* rutile TiO2 (space group P42/mnm), +2.4% biaxial strain in the (100) plane, other dimensions held: PBEsol computed lowest direct band-gap energy E_dir 1.782 eV [lab value: unstrained TiO2 (rutile, P42/mnm): smallest direct gap = 3.2 eV]
* VMo2TiS8 (space group P-6m2): LDA (remark: doubtful: it includes the strain energy of another functional's geometry) formation energy -1.3 eV/atom
* MoW3Se8 (space group Pmm2): LAK computed electronic band gap 1.1 eV
* Bi2AuTl (space group P4/mmm): WC (remark: doubtful: the k-mesh, or the interpolation on it, may be too coarse) D(E) averaged from about 0.2 eV below to about 0.2 eV above EF 0.534 states/eV per atom, mean carrier speed at the Fermi energy 8.160 10⁵ m/s
* Al2LuYO6 (space group P-3m1), -0.8% biaxial strain in the (10-10) plane: mBJ hole effective mass (harmonic mean over directions) 1.775 m_e
* Ta4Ge3C (space group Pm): PET-OMAD-S (machine-learned potential) (remark: without LO-TO splitting) highest optical phonon frequency at Γ 626 1/cm
* Bi2PbTe4, isolated sheet: r2SCAN ionisation energy 5.7 eV
* SnCdSe2 (space group P4mm): rVV10 (remark: doubtful) D(E) averaged from about 0.2 eV below to about 0.2 eV above EF 0.202 states/eV per atom